Compound  Space group  Functional  Energy cost of Cl2 loss [eV per molecule]  Weight fraction released as Cl2 in the first step [%]
double perovskite FeNaCs2Cl6  #225  r2SCAN+rVV10  3.32  6.4